Calculations on the reaction O-H* + Mo(MeCp)(CO)2(NO) → O-Mo(CO)2(NO)* + MeCpH (Mo(MeCp)(CO)2(NO) = dicarbonyl(methylcyclopentadienyl)(nitrosyl)molybdenum) at a full inhibitor layer of (dimethylamino)trimethylsilane (bound by SiMe3(NMe2) + H* → SiC3H9* + C2H7N; 2.8 per nm²), less one molecule per cell, on OH-terminated amorphous SiO2 (4.1 OH nm⁻²) (lateral cell area 1.45 nm², under 10 Pa of gas) with transition-state theory on rev-vdW-DF2//r2SCAN+rVV10 (remark: not checked against measurements; from a constrained structure, not a true saddle; one patch of a glass that a learned potential made; the slab has a lower form; with estimated vibrations) yield an Arrhenius E_a of the reaction from the adsorbed state at 250 °C of 1.34 eV, a log10 of the forward rate constant from the adsorbed state (s⁻¹) at 250 °C of -0.1 and a log10 of the probability of reaction per gas-surface collision at 250 °C of -12.7.

With transition-state theory on optB88-vdW//r2SCAN+rVV10, we obtain for Mo(CO)6 adsorbed on a full inhibitor layer of octylphosphonic acid (bound by OctPO3H2 → PC8H18O3* + ½ H2; 5.0 per nm²), less one molecule per cell, on bare TiN(100) (1.78 nm² cell) (remark: not checked against measurements; with estimated vibrations) an Arrhenius activation energy of molecular desorption at 250 °C of 0.58 eV, a 150 °C rate constant for desorption as the intact molecule, as log10(k/s⁻¹) of 9.4, a 250 °C rate constant for desorption as the intact molecule, as log10(k/s⁻¹) of 10.8 and a 350 °C rate constant for desorption as the intact molecule, as log10(k/s⁻¹) of 11.7.

With transition-state theory on rev-vdW-DF2//r2SCAN+rVV10, we obtain for tricarbonyl(trimethylenemethane)ruthenium adsorbed on a full inhibitor layer of 1,3-diisopropylimidazol-2-ylidene (bound by IiPr → C9H15N2* + ½ H2; 1.9 per nm²), less one molecule per cell, on bare Ru(0001) (1.57 nm² cell) (remark: not checked against measurements; with estimated vibrations) an Arrhenius activation energy of molecular desorption at 250 °C of 3.37 eV, a 150 °C rate constant for desorption as the intact molecule, as log10(k/s⁻¹) of -22.0, a 250 °C rate constant for desorption as the intact molecule, as log10(k/s⁻¹) of -14.3 and a 350 °C rate constant for desorption as the intact molecule, as log10(k/s⁻¹) of -9.1.

With rev-vdW-DF2//r2SCAN+rVV10, we obtain for the reaction Ru(EtCp)2 → C14H17Ru* + H* (by C-H scission; Ru(EtCp)2 = bis(ethylcyclopentadienyl)ruthenium) at a full inhibitor layer of isopropanol (bound by iPrOH → C3H7O* + ½ H2; 3.4 per nm²), less one molecule per cell, on clean copper (111) surface (lateral cell area: 1.48 nm²) (remark: not checked against measurements; the inhibitors move aside, over an unknown barrier) a transition-state energy relative to the separated reactants of 0.67 eV, a barrier height measured from the adsorbed state of 1.50 eV, an inhibitor-induced shift in transition-state energy (inhibited minus uninhibited surface, each at its best site) of 0.33 eV and a ΔE, separated reactants → adsorbed products of 0.07 eV.

Calculations on Hf(NO3)4 adsorbed on a full inhibitor layer of (dimethylamino)trimethylsilane (bound by SiMe3(NMe2) + H* → SiC3H9* + C2H7N; 2.5 per nm²), less one molecule per cell, on OH-terminated amorphous HfO2 (6.7 OH nm⁻²) (lateral cell area: 1.19 nm²) with transition-state theory on r2SCAN+rVV10 (remark: not checked against measurements; one patch of a glass that a learned potential made; with estimated vibrations) yield an Arrhenius activation energy of molecular desorption at 250 °C of 2.21 eV, a log10 of the prefactor of molecular desorption in s⁻¹ at 250 °C of 21.5, a 150 °C rate constant for desorption as the intact molecule, as log10(k/s⁻¹) of -4.8, a 250 °C rate constant for desorption as the intact molecule, as log10(k/s⁻¹) of 0.2 and a 350 °C rate constant for desorption as the intact molecule, as log10(k/s⁻¹) of 3.6.

Calculations on the reaction AlMe3 → C3H8Al* + H* (by C-H scission; AlMe3 = trimethylaluminium) on amorphous RuO2 film on Ru(0001) bearing 3.8 OH/nm² (model of the native oxide on Ru) (lateral cell area: 1.57 nm²) with r2SCAN+rVV10 (remark: a structure isn't fully relaxed; one patch of a glass that a learned potential made; other bonds change too; the reference surface relaxed to a lower form) yield a net Bader charge of the reacting Ru atom at the TS of 1.18 e, a net Bader charge of the reacting O atom at the TS of -1.04 e, a net Bader charge of the reacting C atom at the TS of -0.82 e and a net Bader charge of the reacting H atom at the TS of 0.55 e.

Calculations on H2 adsorbed on a full inhibitor layer of benzenethiol (bound by PhSH → C6H5S* + ½ H2; 2.0 per nm²) on clean molybdenum (110) surface (lateral cell area: 1.54 nm²) with optB88-vdW//r2SCAN+rVV10 (remark: r2SCAN+rVV10 missed its lab check on layers' densities and losses; includes a rearrangement of the surface) yield a molecular adsorption energy (negative if bound) of -0.18 eV.

With transition-state theory on rev-vdW-DF2//r2SCAN+rVV10, we obtain for the reaction [C4H9S]* + HfCp2Cl2 → Cl* + [C4H9S]Hf(C5H5)2Cl (HfCp2Cl2 = dichlorobis(cyclopentadienyl)hafnium) at a full inhibitor layer of butanethiol (bound by BuSH → C4H9S* + ½ H2; 6.1 per nm²), less one molecule per cell, on clean tungsten (110) surface (lateral cell area 1.48 nm², under 10 Pa of gas) (remark: not checked against measurements; from a constrained structure, not a true saddle; the reference layer relaxed to a lower form; with estimated vibrations) a log10 of the forward rate constant from the adsorbed state (s⁻¹) at 250 °C of -36.4.

With transition-state theory on optB88-vdW//r2SCAN+rVV10, we obtain for the reaction O-H* + InCp → O-In* + CpH (InCp = (cyclopentadienyl)indium) at a full inhibitor layer of aniline (bound by aniline + OH* → C6H6N* + H2O; 4.5 per nm²), less one molecule per cell, on OH-terminated amorphous Al2O3 (7.2 OH nm⁻²) (lateral cell area 1.11 nm², under 10 Pa of gas) (remark: not checked against measurements; one patch of a glass that a learned potential made; the slab has a lower form; with estimated vibrations) an Arrhenius E_a of the reaction from the adsorbed state at 250 °C of 0.78 eV, a log10 of the forward rate constant from the adsorbed state (s⁻¹) at 250 °C of 4.8, a common logarithm of the rate coefficient for the reverse process (per second) at 250 °C of 0.2, a log10 of the desorption rate constant of the gaseous product in s⁻¹ at 250 °C of 12.8 and a log10 of the probability of reaction per gas-surface collision at 250 °C of -7.1.